Task: estimate the r2SCAN result for the (Ga(As)–Va(As)) defect complex in GaAs (charge -1, atom: As with 4 Ga at 2.43 to 2.47 Å, 4.0 Å from the defect).
Answer: Bader charge of As (ground state) -0.67 e and change in the Bader charge of As (from the perfect crystal) 0.00 e

Q: What does r2SCAN on r2SCAN+rVV10 geometries give for an As atom (bonded to 3 H, and to In of the surface) of intact adsorbed AsH3 on clean (110)-oriented InP surface (adsorbed at a surface density of 0.68 × 10¹⁴ per cm²)?
A: The Bader charge of As (ground state) is 0.68 e, the Bader charge of As (with the core hole, counting its charge) is 0.46 e and the adsorbate's gain of Bader electrons with the core hole (which overstates the charge transfer) is 0.31.